[r²SCAN+rVV10//rev-vdW-DF2] decomposition of SiHCl3* to SiHCl2* + Cl* over Co/Si-terminated CoSi(100) in the presence of coadsorbed CO (3.4 nm⁻²), cell cross-section 1.17 nm^2 (remark: not checked against measurements; an adsorbed state may be short-lived; the slab's lower magnetic state isn't used): energy of reaction with all species adsorbed separately = -0.55 eV
[HSE06 on r²SCAN geometries] amorphous In-Zn oxide (In:Zn = 1:5), O atom (of a hydroxyl; neighbours Zn at 1.97 Å (which has 4 O), Zn at 2.09 Å (4 O), Zn at 2.22 Å (5 O); H at 0.993 Å; 0.99 Å from the defect) at interstitial H (charge +1; as a hydroxyl; nearest metals Zn at 2.3 Å, Zn at 2.4 Å, Zn at 2.5 Å, Zn at 2.5 Å and Zn at 2.8 Å) (remark: such values missed their lab check; a learned potential made the glass): ¹⁷O quadrupolar coupling constant C_Q = -4.00 MHz, asymmetry parameter of the nuclear quadrupole interaction = 0.49
[HSE06 ΔSCF on r²SCAN+rVV10 geometries] OH-terminated m-HfO2(001) (7.6 bridging OH nm⁻²), B atom (bonded to 3 F, and to O of the surface) of intact adsorbed BF3, adsorbate coverage of 0.95 per nm² (remark: its lab check passed, but had no case like this): B 1s binding energy (referenced to the vacuum level of the adsorbate-free surface, calibrated to one measured line) = 199.20 eV
[r²SCAN] niobium carbide (NbC) (Fm-3m), bismuth diffusion by exchange with a vacancy, substituting for C, as a complex with a vacant C site: Bader atomic charge of bismuth in the transition-state configuration = -0.61 e, local magnetic moment on Bi in the transition state = 0 μB, transition-state relaxation volume = 29.9 Å^3, minimum Bi-Nb distance at the transition state = 2.53 Å, minimum Bi-C distance at the transition state = 2.80 Å
[r²SCAN ΔSCF on r²SCAN+rVV10 geometries] clean Ge(100)-p(2×2) with buckled dimers, C atom (in C6H18HfN3; bonded to 3 H and N; one of 6 alike) of the adsorbed product of the step Hf(NMe2)4 → Hf(NMe2)3* + NMe2*, adsorbate coverage of 0.78 per nm² (remark: not checked against measurements; the product may have lower forms): core-level C 1s binding-energy shift relative to C bonded to 3 H and N in gaseous Hf(NMe2)4, a mean over 8 such atoms = -0.29 eV, initial-state contribution to the C 1s core-level binding-energy shift relative to C bonded to 3 H and N in gaseous Hf(NMe2)4, averaged over 8 such atoms = 1.51 eV, screening contribution to the C 1s CLS relative to gas-phase TDMAHf (C bonded to 3 H and N, averaged over 8 such atoms) = -1.80 eV
[PBEsol ΔSCF on HSE06 geometries] Al2O3 on Al0.25Ga0.75N(0001), O atom (bonded to 3 Al at 1.71 to 1.83 Å; 4.4 Å from the defect's centre; 5.0 Å into the amorphous Al2O3 from the interface at the Ga face (0001) of Al0.25Ga0.75N) at an O vacancy (charge +2; 3.6 Å into the amorphous Al2O3 from the interface at the Ga face (0001) of Al0.25Ga0.75N) in a stack (remark: atoms' shifts narrowly missed their lab check; one small model of the interface; the glass has partly ordered; includes a wider rearrangement of the stack): core-level shift (CLS) of O 1s from its mean binding energy inside the pristine (defect-free) amorphous Al2O3 = 0.17 eV, O 1s core-level shift in the initial-state approximation, relative to the average for atoms inside the amorphous Al2O3 in the absence of the defect = -0.11 eV, O 1s final-state shift, referenced to the mean peak position in the interior of the pristine amorphous Al2O3 = 0.28 eV
[RPBE] Al on a Si site at the Si-terminated CoSi2(111)/bcc Ta(110) coincidence interface, one solute per 1.22 nm² of interface, lattice-matched at 5:8 surface cells with a 24.7° twist, mismatch strain of 0.5% and -1.5% taken up by Ta (remark: not checked against measurements; an idealized interface, with no sites tried inside the Ta): impurity segregation energy at the most favourable site with respect to a substitutional lattice site in bulk CoSi2 (negative = exothermic) = -0.31 eV
[r²SCAN+rVV10] hydroxylated α-Al2O3(0001) surface with 15.3 bridging OH groups per nm², O atom (in a molecule with no bond to the surface; bonded to C; one of 3 alike) of intact adsorbed tricarbonyl(1,3-cyclohexadiene)ruthenium, adsorbate coverage of 0.73 per nm²: d(O–C) = 1.15 Å, perpendicular height above the outermost heavy atom of the adsorbate-free substrate = 2.8 Å
[r²SCAN+rVV10] bare Al(111), reaction Me* → CH2* + H* (ligand's decomposition on a metal; following CH4 → Me* + H), 1.10 nm² cell: barrier height = 1.87 eV, barrier for the reverse reaction = 0.99 eV
[ωB97M-V/SMD//B3LYP-D4 with 12 explicit outer waters] reaction [Zr(OH)4(H2O)2] + C7H5NO4 ⇌ [Zr(C7H3NO4)(OH)2(H2O)2] + 2 H2O in aqueous solution, ligand, in any protonation state: dipicolinate (remark: not checked against measurements, and ωB97M-V/SMD's mean absolute error on binding constants is 2.5 log units): log_10 K (25 °C) = 18.0, standard Gibbs free energy change for the reaction at 25 °C = -103.0 kJ/mol
[r²SCAN] amorphous InGaZnO4, O atom (neighbours Ga at 1.86 Å (which has 3 O), Zn at 1.93 Å (4 O), In at 2.07 Å (6 O); 3.41 Å from the defect) at an O vacancy holding one H (charge 0; as H on metal; the missing O was bonded to 1 In, 1 Ga and 1 Zn; nearest metals Ga at 1.9 Å, Zn at 1.9 Å, In at 2.5 Å, Ga at 2.6 Å and In at 2.9 Å) (remark: not checked against measurements; a learned potential made the glass; it may ionize in a larger cell; this form is never the stable one in HSE06): oxygen-17 isotropic hyperfine coupling (HFC) = -29.6 MHz, principal ¹⁷O HFCC (smallest in magnitude) = -16.6 MHz, principal ¹⁷O HFCC (middle in magnitude) = -17.0 MHz, largest-magnitude ¹⁷O A-tensor principal component = -55.4 MHz
[PBEsol ΔSCF on r²SCAN+rVV10 geometries] β-Si3N4(0001) surface with 6.0 NH2 and 6.0 NH groups per nm², Si atom (in C4H12N2Si; bonded to H and 2 N, and to N of the surface) of the adsorbed product of the step N-SiH(NMe2)2* + H → N-SiH(NMe2)(NMeCH2)* + H2 (earlier: SiH(NMe2)3 binds at N-H and loses NMe2 as HNMe2), adsorbate coverage of 0.67 per nm² (remark: not checked against measurements; the product may have lower forms): Si 2p3/2 BE shift relative to Si bonded to H and 3 N in gaseous SiH(NMe2)3 = -1.03 eV